Simulation summary

5-layer stack of WS2 in AbA BcB CbC BaB AcA stacking, sites lettered from the bottom, anions in capitals by rev-vdW-DF2 (remark: not checked against measurements) → E_v vs. top-surface vacuum level -5.452 eV, conduction-band minimum (CBM) measured from the upper-surface vacuum level -4.400 eV
5-layer stack of BN in Ab Bc Cb Ba Ac stacking, sites lettered from the bottom, anions in capitals by optB86b-vdW (remark: not checked against measurements) → E_v vs. top-surface vacuum level -5.575 eV, conduction-band minimum (CBM) measured from the upper-surface vacuum level -1.551 eV
monolayer MoS2 on a polar monolayer of CuBiP2S6, 2×2 on 1×1 cells, the polar layer strained to fit, the polar layer's dipole towards MoS2, which lies on its side with the Cu by optB86b-vdW (remark: not checked against measurements) → E_v vs. top-surface vacuum level -6.033 eV, conduction-band minimum (CBM) measured from the upper-surface vacuum level -4.354 eV
3-layer stack of GaSe in AbbA BccB CbbC stacking, sites lettered from the bottom, anions in capitals by optB86b-vdW (remark: not checked against measurements) → E_v vs. top-surface vacuum level -5.496 eV, conduction-band minimum (CBM) measured from the upper-surface vacuum level -4.255 eV
antiparallel two-layer stack with ZrSe2 below, SnSe2 above and atomic planes ordered AbC BaC from the bottom up, sites lettered from the bottom, anions in capitals, strained to a common lattice by rev-vdW-DF2 (remark: not checked against measurements) → E_v vs. top-surface vacuum level -5.890 eV, conduction-band minimum (CBM) measured from the upper-surface vacuum level -5.488 eV
parallel-stacked bilayer MoSe2 in AbA BcB registry, under a vertical pressure of 1 GPa, sites lettered from the bottom, anions in capitals by rev-vdW-DF2 (remark: not checked against measurements) → E_v vs. top-surface vacuum level -5.294 eV, conduction-band minimum (CBM) measured from the upper-surface vacuum level -4.210 eV
SnS-type monolayer SnS, at -1% biaxial strain, relaxed from a polar start by DFT (LDA) (remark: not checked against measurements; it has no polar well) → E_v vs. top-surface vacuum level -4.605 eV, conduction-band minimum (CBM) measured from the upper-surface vacuum level -3.523 eV
antiparallel bilayer of MoSi2N4 in AbBcBbA BaAcAaB stacking, sites lettered from the bottom, anions in capitals by rev-vdW-DF2 with spin-orbit coupling (remark: not checked against measurements) → VBM at Γ relative to the vacuum level above -5.529 eV, projected weight of the highest-energy valence band state on layer 1 from the bottom 50 %, projected weight of the highest-energy valence band state on layer 2 from the bottom 50 %, conduction band edge at K with respect to the vacuum level above the slab -3.836 eV, CBM weight on layer 1 from the bottom 50 %, CBM weight on layer 2 from the bottom 50 %
5-layer stack of MoS2 in AbA CaC AcA BaB AbA stacking, sites lettered from the bottom, anions in capitals by rev-vdW-DF2 with spin-orbit coupling (remark: not checked against measurements) → VBM at Γ relative to the vacuum level above -5.480 eV, projected weight of the highest-energy valence band state on layer 1 from the bottom 12 %, projected weight of the highest-energy valence band state on layer 2 from the bottom 37 %, projected weight of the highest-energy valence band state on layer 3 from the bottom 35 %, projected weight of the highest-energy valence band state on layer 4 from the bottom 14 %, projected weight of the highest-energy valence band state on layer 5 from the bottom 2 %
stack of α-In2Se3-type Ga2Se3 (fourfold side up), α-In2Se3-type Ga2Se3 (fourfold side down) and α-In2Se3-type Ga2Se3 (fourfold side up) (bottom to top) in AcBbA BcCaB CbAaC stacking, sites lettered from the bottom, anions in capitals by r²SCAN+rVV10 (remark: not checked against measurements) → vacuum-aligned VBM (top-side vacuum, at fractional distance 0.32 from Γ to M) -5.037 eV, projected weight of the highest-energy valence band state on layer 1 from the bottom 1 %, projected weight of the highest-energy valence band state on layer 2 from the bottom 70 %, projected weight of the highest-energy valence band state on layer 3 from the bottom 29 %, CBM energy at the Γ point referenced to the top-surface vacuum level -3.836 eV, CBM weight on layer 1 from the bottom 36 %
antiparallel HfS2/GaS heterobilayer with AbbA BaC stacking (HfS2 on top), sites lettered from the bottom, anions in capitals, strained to a common lattice by rev-vdW-DF2 (remark: not checked against measurements) → E_v vs. top-surface vacuum level -6.325 eV, conduction-band minimum (CBM) measured from the upper-surface vacuum level -5.357 eV
an antiparallel bilayer of PtS2 in AbC AcB stacking, under a vertical pressure of 4 GPa, sites lettered from the bottom, anions in capitals by r²SCAN+rVV10 (remark: not checked against measurements) → E_VBM − E_vac (top-side vacuum, k at 0.23 of Γ→K) -5.835 eV, projected weight of the highest-energy valence band state on layer 1 from the bottom 55 %, projected weight of the highest-energy valence band state on layer 2 from the bottom 45 %, conduction-band minimum E_CBM at fractional position 0.50 along Γ→M, with the vacuum level above set to zero -4.717 eV, CBM weight on layer 1 from the bottom 40 %, CBM weight on layer 2 from the bottom 60 %
ML SnS2/ML Ga2Se3 vdW heterostructure (Ga2Se3 in the polar α-In2Se3 phase), 1×1 on 1×1 cells, the polar layer strained to fit, the polar layer's dipole away from SnS2, which lies on its sixfold side by optB86b-vdW (remark: not checked against measurements) → E_v vs. top-surface vacuum level -5.928 eV, conduction-band minimum (CBM) measured from the upper-surface vacuum level -5.385 eV
antiparallel two-layer stack with HfS2 below, PtSe2 above and atomic planes ordered AbC BaC from the bottom up, sites lettered from the bottom, anions in capitals, strained to a common lattice by rev-vdW-DF2 (remark: not checked against measurements) → E_v vs. top-surface vacuum level -5.761 eV, conduction-band minimum (CBM) measured from the upper-surface vacuum level -5.417 eV
180°-twisted HfSe2 bilayer with AbC AcB stacking, under a vertical pressure of 4 GPa, sites lettered from the bottom, anions in capitals by r²SCAN+rVV10 (remark: not checked against measurements) → VBM at Γ relative to the vacuum level above -5.834 eV, projected weight of the highest-energy valence band state on layer 1 from the bottom 68 %, projected weight of the highest-energy valence band state on layer 2 from the bottom 32 %, CBM energy at the M point referenced to the top-surface vacuum level -4.955 eV, CBM weight on layer 1 from the bottom 19 %, CBM weight on layer 2 from the bottom 81 %
SnS-type SnTe monolayer, at +1% biaxial strain, relaxed from a polar start by DFT (LDA) (remark: not checked against measurements) → E_v vs. top-surface vacuum level -4.233 eV, conduction-band minimum (CBM) measured from the upper-surface vacuum level -3.659 eV